DFT results

Q: What does LAK on r²SCAN geometries give for an O atom (neighbours Ga at 1.95 Å (which has 4 O), Zn at 2.09 Å (5 O), In at 2.20 Å (5 O), In at 2.23 Å (6 O); 2.53 Å from the defect) at an O vacancy holding one H (charge +1; as H on metal; the missing O was bonded to 1 In, 1 Ga and 1 Zn; nearest metals Ga at 1.8 Å, In at 2.1 Å, Zn at 2.3 Å, Ga at 3.1 Å and In at 3.7 Å) in amorphous In-Ga-Zn-O (In:Ga:Zn = 3:2:1) (remark: such values missed their lab check; a learned potential made the glass)?
A: The oxygen-17 quadrupolar coupling C_Q is 2.49 MHz and the electric field gradient asymmetry parameter is 0.55.

Task: estimate the HSE06 on r²SCAN geometries result for an O atom (bonded to 4 In; 3.41 Å from the defect) at interstitial H (charge -1; as a hydroxyl; nearest metals Zn at 2.5 Å, In at 2.6 Å, In at 2.6 Å, In at 2.7 Å and In at 3.1 Å) in amorphous In-Zn oxide (In:Zn = 5:1) (remark: such values missed their lab check; a learned potential made the glass; it may ionize in a larger cell; metals trap two of the electrons, and in HSE06 such forms are almost never as stable as charge +1; includes a lasting rearrangement of the glass).
Answer: oxygen-17 quadrupolar coupling C_Q -1.82 MHz

Task: estimate the HSE06 on r²SCAN geometries result for an O atom (bonded to 2 Ga and 1 Zn; 3.40 Å from the defect) at interstitial H (charge -1; as a hydroxyl; nearest metals Ga at 2.3 Å, Zn at 2.4 Å, Zn at 2.6 Å, Zn at 2.7 Å and Zn at 3.0 Å) in amorphous gallium zinc oxide with an atomic Ga:Zn ratio of 1:2 (remark: such values missed their lab check; a learned potential made the glass; metals trap two of the electrons, and in HSE06 such forms are almost never as stable as charge +1; includes a lasting rearrangement of the glass).
Answer: oxygen-17 quadrupolar coupling C_Q -4.39 MHz

Task: estimate the LAK on r²SCAN geometries result for an O atom (bonded to 1 In and 2 Ga; 3.08 Å from the defect) at an O vacancy (charge +2; the missing O was bonded to 1 In and 2 Ga; nearest metals Ga at 2.1 Å, In at 2.3 Å, Ga at 3.1 Å, Ga at 3.5 Å and In at 3.6 Å) in amorphous indium gallium oxide with an atomic In:Ga ratio of 1:5 (remark: such values missed their lab check; a learned potential made the glass).
Answer: oxygen-17 quadrupolar coupling C_Q 5.59 MHz

Q: What does HSE06 on r²SCAN geometries give for an O atom (bonded to 1 In and 2 Ga; 3.12 Å from the defect) at an O vacancy (charge 0; the missing O was bonded to 4 In; nearest metals In at 1.8 Å, In at 2.1 Å, In at 2.3 Å, In at 2.7 Å and Ga at 3.7 Å) in amorphous indium gallium oxide with an atomic In:Ga ratio of 2:1 (remark: such values missed their lab check; a learned potential made the glass)?
A: The oxygen-17 quadrupolar coupling C_Q is 5.88 MHz.

Q: What does LAK on r²SCAN geometries give for an O atom (bonded to 3 Ga and 1 Zn at 1.83 to 2.44 Å) in amorphous gallium zinc oxide with an atomic Ga:Zn ratio of 5:1 (defect-free, melt-quenched sample 3) (remark: such values missed their lab check; a learned potential made the glass)?
A: The oxygen-17 quadrupolar coupling C_Q is 4.05 MHz.

Task: estimate the DFT-r2SCAN result for an O atom (bonded to 2 In and 2 Zn; 2.36 Å from the defect) at an O vacancy holding one H (charge -1; as H on metal; the missing O was bonded to 2 In and 2 Zn; nearest metals Zn at 1.7 Å, In at 1.9 Å, Zn at 2.2 Å, In at 2.4 Å and Zn at 3.3 Å) in amorphous In-Ga-Zn-O (In:Ga:Zn = 3:1:1) (remark: such values missed their lab check; a learned potential made the glass; it may ionize in a larger cell; metals trap two of the electrons, and in HSE06 such forms are almost never as stable as charge +1).
Answer: oxygen-17 quadrupolar coupling C_Q 1.54 MHz and electric field gradient asymmetry parameter 0.88

Q: What does DFT-r2SCAN give for an O atom (bonded to 1 In, 1 Ga and 2 Zn; 3.62 Å from the defect) at interstitial H (charge -1; as H on metal; nearest metals Ga at 1.6 Å, Zn at 1.8 Å, Ga at 3.1 Å, In at 3.2 Å and Ga at 3.3 Å) in amorphous In-Ga-Zn-O (In:Ga:Zn = 1:3:2) (remark: such values missed their lab check; a learned potential made the glass; usually not the lowest form at this charge)?
A: The oxygen-17 quadrupolar coupling C_Q is 2.49 MHz and the electric field gradient asymmetry parameter is 0.50.

Task: estimate the LAK on r²SCAN geometries result for an O atom (neighbours Zn at 1.89 Å (which has 4 O), Zn at 2.02 Å (4 O), Ga at 2.02 Å (5 O), Zn at 2.03 Å (4 O); 3.12 Å from the defect) at an O vacancy with one H 3.6 Å away (charge -1; as H on metal; the missing O was bonded to 4 Zn; the metals nearest to the vacant site are Zn at 1.6 Å, In at 1.6 Å, Zn at 1.9 Å, Zn at 3.3 Å and Zn at 3.5 Å) in amorphous In-Ga-Zn-O (In:Ga:Zn = 1:3:6) (remark: such values missed their lab check; a learned potential made the glass; metals trap two of the electrons, and in HSE06 such forms are almost never as stable as charge +1).
Answer: oxygen-17 quadrupolar coupling C_Q -1.44 MHz and electric field gradient asymmetry parameter 0.21

Q: What does HSE06 on r²SCAN geometries give for an O atom (bonded to 2 In and 2 Zn; 3.19 Å from the defect) at interstitial H (charge -1; as H on metal; nearest metals In at 1.8 Å, In at 1.9 Å, In at 3.0 Å, In at 3.4 Å and Zn at 3.7 Å) in amorphous indium zinc oxide with an atomic In:Zn ratio of 2:1 (remark: such values missed their lab check; a learned potential made the glass; usually not the lowest form at this charge; includes a lasting rearrangement of the glass)?
A: The oxygen-17 quadrupolar coupling C_Q is 1.72 MHz.

Q: What does LAK on r²SCAN geometries give for an O atom (bonded to 2 Ga and 1 Zn; 3.19 Å from the defect) at interstitial H (charge -1; as H on metal; nearest metals Zn at 1.6 Å, Ga at 2.1 Å, Ga at 2.4 Å, Zn at 3.0 Å and Zn at 3.1 Å) in amorphous gallium zinc oxide with an atomic Ga:Zn ratio of 1:1 (remark: such values missed their lab check; a learned potential made the glass; usually not the lowest form at this charge; the sign means little, as η is near 1)?
A: The oxygen-17 quadrupolar coupling C_Q is -3.94 MHz.

Task: estimate the LAK on r²SCAN geometries result for an O atom (bonded to 3 Ga; 3.41 Å from the defect) at an O vacancy (charge 0; the missing O was bonded to 2 Ga and 2 Zn; nearest metals Ga at 1.6 Å, Ga at 1.8 Å, Zn at 2.5 Å, Zn at 2.6 Å and Zn at 2.8 Å) in amorphous gallium zinc oxide with an atomic Ga:Zn ratio of 2:1 (remark: such values missed their lab check; a learned potential made the glass).
Answer: oxygen-17 quadrupolar coupling C_Q 5.27 MHz